{"compound": "Fe2RhPd", "space_group": "P4/mmm", "method": "DFT-r2SCAN", "mean Bader basin volume (Fe) [Å³]": 10.7, "mean Bader basin volume (Rh) [Å³]": 16.4, "mean Bader basin volume (Pd) [Å³]": 16.9}
{"compound": "Sc2ZrNi4Ge2Si2", "space_group": "Immm, #71", "method": "DFT-r2SCAN", "mean Bader basin volume (Sc) [Å³]": 10.2, "mean Bader basin volume (Zr) [Å³]": 14.4, "mean Bader basin volume (Ni) [Å³]": 13.5, "mean Bader basin volume (Ge) [Å³]": 20.5, "mean Bader basin volume (Si) [Å³]": 14.3}
{"compound": "NH4Li2Be2F7", "space_group": "Pnma, #62", "method": "DFT-r2SCAN", "mean Bader basin volume (Li) [Å³]": 2.9, "mean Bader basin volume (Be) [Å³]": 1.3, "mean Bader basin volume (N) [Å³]": 14.8, "mean Bader basin volume (H) [Å³]": 2.7, "mean Bader basin volume (F) [Å³]": 16.0}
{"compound": "Sr2Rh5Bi4 intermetallic", "space_group": "Fmmm, #69", "method": "DFT-r2SCAN", "mean Bader basin volume (Sr) [Å³]": 20.7, "mean Bader basin volume (Rh) [Å³]": 23.4, "mean Bader basin volume (Bi) [Å³]": 26.0}
{"compound": "manganese chromium titanium oxide MnCrTiO6", "space_group": "P42nm, #102", "method": "r²SCAN+U", "mean Bader basin volume (Mn) [Å³]": 6.7, "mean Bader basin volume (Cr) [Å³]": 6.8, "mean Bader basin volume (Ti) [Å³]": 6.7, "mean Bader basin volume (O) [Å³]": 11.3}
{"compound": "C22H18CuLu2N2O18", "space_group": "P-1, #2", "method": "r²SCAN+rVV10", "mean Bader basin volume (N) [Å³]": 12.4, "mean Bader basin volume (H) [Å³]": 5.2, "mean Bader basin volume (Lu) [Å³]": 11.4, "mean Bader basin volume (Cu) [Å³]": 10.1, "mean Bader basin volume (C) [Å³]": 7.8, "mean Bader basin volume (O) [Å³]": 16.2}
{"compound": "KNb4O5F", "space_group": "P4/mmm, #123", "method": "DFT-r2SCAN", "mean Bader basin volume (K) [Å³]": 18.0, "mean Bader basin volume (Nb) [Å³]": 12.5, "mean Bader basin volume (O) [Å³]": 12.7, "mean Bader basin volume (F) [Å³]": 13.6}
{"compound": "V5Fe6Al", "space_group": "Immm", "method": "DFT-r2SCAN", "mean Bader basin volume (V) [Å³]": 10.5, "mean Bader basin volume (Fe) [Å³]": 15.0, "mean Bader basin volume (Al) [Å³]": 8.2}
{"compound": "Ca5ScAu6 intermetallic", "space_group": "Cmmm, #65", "method": "DFT-r2SCAN", "mean Bader basin volume (Ca) [Å³]": 13.7, "mean Bader basin volume (Sc) [Å³]": 11.5, "mean Bader basin volume (Au) [Å³]": 32.1}
{"compound": "Sc4PtAg2In", "space_group": "R-3m", "method": "DFT-r2SCAN", "mean Bader basin volume (Sc) [Å³]": 11.8, "mean Bader basin volume (Pt) [Å³]": 31.9, "mean Bader basin volume (Ag) [Å³]": 25.8, "mean Bader basin volume (In) [Å³]": 28.8}
{"compound": "BaCu2SnSeS3", "space_group": "P1, #1", "method": "r²SCAN+rVV10", "mean Bader basin volume (Ba) [Å³]": 26.7, "mean Bader basin volume (Cu) [Å³]": 16.9, "mean Bader basin volume (Sn) [Å³]": 18.2, "mean Bader basin volume (Se) [Å³]": 32.4, "mean Bader basin volume (S) [Å³]": 27.6}
{"compound": "SrZn2InSn intermetallic", "space_group": "I4mm, #107", "method": "DFT-r2SCAN", "mean Bader basin volume (Sr) [Å³]": 20.8, "mean Bader basin volume (Zn) [Å³]": 20.0, "mean Bader basin volume (In) [Å³]": 28.3, "mean Bader basin volume (Sn) [Å³]": 32.4}